DFT results

Within HSE, CoPt$_2$Ni (P2/m, No. 10) (-1.2% biaxial strain in the (001) plane) is found to have a DOS within ~0.2 eV of E$_F$ of 0.274 states/eV per atom, a spin polarization ratio near the Fermi energy of -1.11 %, a largest single-site spin moment (m$_{max}$) of 2.243 μ_B, a ΔE vs. the undeformed cell of 5.631 meV per atom and a mean in-plane stress σ$_∥$ (positive = tensile) of -5.645 GPa. Within r2SCAN+rVV10, ScReNi$_4$ (F-43m, No. 216) is found to have a calculated energy gap of 0.0 eV. Ba8Si3GeO16 (Pm) was studied in SevenNet-0 (machine-learned potential), where its E$_{form}$ equals -2.9 eV atom⁻¹. Within vdW-DF3-opt2, B$_2$PN (Amm2, No. 38) is found to have a frequency of the highest optical mode at Γ in the computed cell of 1240 1/cm. Within SCAN+rVV10, Zn$_4$SeTe$_3$ (R3m, No. 160) is found to have a calculated energy gap of 1.0 eV. LuIn2Ga2N5 (Imm2) was studied in GGA-PBEsol, where its E$_{form}$ equals -0.5 eV atom⁻¹. Cs2K2Mg4SbP3 (I4mm) (on the lattice of Cs2K2Mg4SbAs3) was studied in r²SCAN (remark: without LO-TO splitting), where its highest optical phonon frequency at Γ equals 329 1/cm. Rb2CuAgZn2Se4 (C2/m) (-2.4% uniaxial strain along [100]) was studied in r²SCAN, where its minimum optical phonon frequency ω$_{min}$ at the Γ point (imaginary modes negative) equals 23.80 1/cm, its average high-frequency dielectric constant equals 5.057 and its orientationally averaged refractive index in the long-wavelength limit equals 2.249. Within HSE, HgZn$_5$S$_4$Te$_2$ (R3, No. 146) (+1.5% shear strain between [11-20] and [0001]) (remark: without LO-TO splitting) is found to have a highest optical phonon frequency at Γ of 309 1/cm. BaZrAs$_2$O$_8$ (C2/m, No. 12) was studied in GGA-PBEsol, where its cell volume per atom equals 16 Å^3/atom. Within HSE, BaAu$_2$SiTe$_3$Se (P1, No. 1) is found to have a calculated direct gap E$_g$,dir of 1.130 eV. RhF$_3$ (R-3c, No. 167) was studied in GGA-PBEsol, where its E$_{form}$ equals -1.5 eV atom⁻¹. As measured, it has a formation enthalpy of -1.557 eV/atom (298 K). Within LDA, Mg$_2$Ga$_2$S$_5$ (P-3m1, No. 164) is found to have an E$_{form}$ of -1.2 eV atom⁻¹. K2Te (Fm-3m) (+1.5% uniaxial strain along [001]) was studied in r²SCAN, where its minimum optical phonon frequency ω$_{min}$ at the Γ point (imaginary modes negative) equals 105.2 1/cm. Al$_3$BP$_3$Sb (P3m1, No. 156) was studied in GGA-PBEsol, where its cell volume per atom equals 20 Å^3/atom. CsNa$_2$BN$_2$ (I4/mmm, No. 139) was studied in GGA-PBEsol, where its hole conductivity effective mass (directional harmonic mean) equals 2.736 m_0, its VRH shear modulus G equals 21.50 GPa, its VRH-averaged elastic modulus E equals 55.47 GPa, its single-crystal elastic constant C11 equals 74.92 GPa and its single-crystal elastic constant C12 equals 30.95 GPa. Within LDA, GaAlB$_2$Sb$_4$ (Amm2, No. 38) is found to have an E$_{form}$ of 0.3 eV atom⁻¹. Within HSE12s, In$_2$Ga$_3$AsBi$_4$ (R3m, No. 160) (on the lattice of In2Al3AsBi4) is found to have a calculated energy gap of 0.0 eV. Na3LiTe2 (P-4m2) was studied in GGA-PBEsol, where its E$_{form}$ equals -0.9 eV atom⁻¹. Ge$_5$Sn (I-4m2, No. 119) was studied in r2SCAN+D3(BJ), where its calculated energy gap equals 0.0 eV. Within r2SCAN+rVV10, GeSe (P3m1) (on the lattice of GeS) (remark: doubtful: it relaxed to a cell whose proportions differ from the given one's by over 8%) is found to have a minimum optical phonon frequency ω$_{min}$ at the Γ point (imaginary modes negative) of 200.8 1/cm. ZrGeO$_4$ (Cmmm, No. 65) (-1.5% biaxial strain in the (010) plane) was studied in r²SCAN, where its unit cell dimension a equals 6.431 Å, its unit-cell edge length b equals 6.703 Å, its cell length c equals 3.020 Å, its crystallographic density D$_x$ equals 5.812 g cm⁻³, its mean nearest-neighbour (NN) spacing equals 1.912 Å and its shortest O nearest-neighbour distance equals 1.847 Å. BaMgS2O8 (R-3) (-1.2% biaxial strain in the (10-10) plane) was studied in HSE12, where its calculated direct gap E$_g$,dir equals 8.865 eV. Within HSE, BaSr3O4 (Cmmm) is found to have a cell volume per atom of 18 Å^3/atom.